According to SevenNet-l3i5 (machine-learned potential), La2Er2In2O (No. 139) has an atomic volume of 27.0 A^3/atom.